DFT results

## anti-K2NiF4-type Ba4As2O
AFQMC on cohesion (with the RPA's size correction) results
AFQMC atomization energy per atom: 4.01 eV per atom
correlation fraction of the cohesive energy (E_coh^corr/E_coh): 40.6 %

## YZnPO (No. 166)
AFQMC on cohesion (with the RPA's size correction) results
AFQMC atomization energy per atom: 5.01 eV per atom
correlation fraction of the cohesive energy (E_coh^corr/E_coh): 34 %

## ilmenite CdSnO3 (No. 148)
AFQMC on cohesion (with the RPA's size correction) results
AFQMC atomization energy per atom: 4.23 eV per atom
correlation fraction of the cohesive energy (E_coh^corr/E_coh): 47 %

## dolomite-type BaTi(BO3)2
AFQMC on cohesion (with the RPA's size correction) results
AFQMC atomization energy per atom: 6.54 eV per atom
correlation fraction of the cohesive energy (E_coh^corr/E_coh): 31 %

## Li2CaGeO4 (No. 121)
AFQMC on cohesion (with the RPA's size correction) results
AFQMC atomization energy per atom: 5.01 eV per atom
correlation fraction of the cohesive energy (E_coh^corr/E_coh): 35 %

## Cu2GaAlSe4 (I-4)
AFQMC on cohesion (with the RPA's size correction) results
AFQMC atomization energy per atom: 3.75 eV per atom
correlation fraction of the cohesive energy (E_coh^corr/E_coh): 43 %

## MgCdO2 (No. 141)
AFQMC on cohesion (with the RPA's size correction) results
AFQMC atomization energy per atom: 4.113 eV per atom
correlation fraction of the cohesive energy (E_coh^corr/E_coh): 40 %

## Mg6SiO8 (No. 225)
AFQMC on cohesion (with the RPA's size correction) results
AFQMC atomization energy per atom: 5.47 eV per atom
correlation fraction of the cohesive energy (E_coh^corr/E_coh): 30.9 %

## zinc-blende AlP
AFQMC on cohesion (with the RPA's size correction) results
AFQMC atomization energy per atom: 4.31 eV per atom
correlation fraction of the cohesive energy (E_coh^corr/E_coh): 38 %
observed: cohesive energy 4.26 eV per atom

## Sr2OsH6 (Fm-3m)
AFQMC on cohesion (with the RPA's size correction) results
AFQMC atomization energy per atom: 3.57 eV per atom
correlation fraction of the cohesive energy (E_coh^corr/E_coh): 34 %

## Ca2SiO4 (P-3m1)
AFQMC on cohesion (with the RPA's size correction) results
AFQMC atomization energy per atom: 6.018 eV per atom
correlation fraction of the cohesive energy (E_coh^corr/E_coh): 30 %

## SrBe3O4 (No. 190)
AFQMC on cohesion (with the RPA's size correction) results
AFQMC atomization energy per atom: 5.936 eV per atom
correlation fraction of the cohesive energy (E_coh^corr/E_coh): 26 %

## CuZn2GaTe4 (No. 121)
AFQMC on cohesion (with the RPA's size correction) results
AFQMC atomization energy per atom: 2.82 eV per atom
correlation fraction of the cohesive energy (E_coh^corr/E_coh): 49 %

## scheelite-type CaSeO4
AFQMC on cohesion (with the RPA's size correction) results
AFQMC atomization energy per atom: 4.448 eV per atom
correlation fraction of the cohesive energy (E_coh^corr/E_coh): 48 %

## Ga2AlN3 (No. 44)
AFQMC on cohesion (with the RPA's size correction) results
AFQMC atomization energy per atom: 4.99 eV per atom
correlation fraction of the cohesive energy (E_coh^corr/E_coh): 41.5 %

## ZnGeAsP (No. 24)
AFQMC on cohesion (with the RPA's size correction) results
AFQMC atomization energy per atom: 3.193 eV per atom
correlation fraction of the cohesive energy (E_coh^corr/E_coh): 54 %

## chalcopyrite CuGaSe2 (I-42d)
AFQMC on cohesion (with the RPA's size correction) results
AFQMC atomization energy per atom: 3.58 eV per atom
correlation fraction of the cohesive energy (E_coh^corr/E_coh): 47 %
observed: cohesive energy 3.456 eV per atom (heat of atomization)

## Mg5Se4S (No. 71)
AFQMC on cohesion (with the RPA's size correction) results
AFQMC atomization energy per atom: 3.691 eV per atom
correlation fraction of the cohesive energy (E_coh^corr/E_coh): 33 %

## BeSiAsP (No. 9)
AFQMC on cohesion (with the RPA's size correction) results
AFQMC atomization energy per atom: 4.06 eV per atom
correlation fraction of the cohesive energy (E_coh^corr/E_coh): 41 %

## PbAl2Sb2O7 (No. 155)
AFQMC on cohesion (with the RPA's size correction) results
AFQMC atomization energy per atom: 5.08 eV per atom
correlation fraction of the cohesive energy (E_coh^corr/E_coh): 41 %

## Rb2NaP (No. 194)
AFQMC on cohesion (with the RPA's size correction) results
AFQMC atomization energy per atom: 1.85 eV per atom
correlation fraction of the cohesive energy (E_coh^corr/E_coh): 59.8 %

## Mg4ZnO5 (No. 12)
AFQMC on cohesion (with the RPA's size correction) results
AFQMC atomization energy per atom: 4.883 eV per atom
correlation fraction of the cohesive energy (E_coh^corr/E_coh): 32 %

## ZrGeO4 (I41/a)
AFQMC on cohesion (with the RPA's size correction) results
AFQMC atomization energy per atom: 6.385 eV per atom
correlation fraction of the cohesive energy (E_coh^corr/E_coh): 36 %

## MgSb2Te4 (No. 166)
AFQMC on cohesion (with the RPA's size correction) results
AFQMC atomization energy per atom: 2.76 eV per atom
correlation fraction of the cohesive energy (E_coh^corr/E_coh): 75 %

## TlAl(CO3)2 (No. 148)
AFQMC on cohesion (with the RPA's size correction) results
AFQMC atomization energy per atom: 5.608 eV per atom
correlation fraction of the cohesive energy (E_coh^corr/E_coh): 36 %

## ordered chalcopyrite ZnSnP2
AFQMC on cohesion (with the RPA's size correction) results
AFQMC atomization energy per atom: 3.22 eV per atom
correlation fraction of the cohesive energy (E_coh^corr/E_coh): 53 %

## SrSiN2 (No. 14)
AFQMC on cohesion (with the RPA's size correction) results
AFQMC atomization energy per atom: 5.40 eV per atom
correlation fraction of the cohesive energy (E_coh^corr/E_coh): 40 %

## layered hexagonal MgMoN2
AFQMC on cohesion (with the RPA's size correction) results
AFQMC atomization energy per atom: 5.53 eV per atom
correlation fraction of the cohesive energy (E_coh^corr/E_coh): 65.6 %

## BaS3 (P-421m)
AFQMC on cohesion (with the RPA's size correction) results
AFQMC atomization energy per atom: 4.05 eV per atom
correlation fraction of the cohesive energy (E_coh^corr/E_coh): 43 %

## SrCaAl2Si2N6 (No. 1)
AFQMC on cohesion (with the RPA's size correction) results
AFQMC atomization energy per atom: 5.575 eV per atom
correlation fraction of the cohesive energy (E_coh^corr/E_coh): 37 %

## hexagonal Y2O2S
AFQMC on cohesion (with the RPA's size correction) results
AFQMC atomization energy per atom: 6.998 eV per atom
correlation fraction of the cohesive energy (E_coh^corr/E_coh): 28 %

## vacancy-ordered double perovskite Rb2TeCl6 (No. 225)
AFQMC on cohesion (with the RPA's size correction) results
AFQMC atomization energy per atom: 2.80 eV per atom
correlation fraction of the cohesive energy (E_coh^corr/E_coh): 45.4 %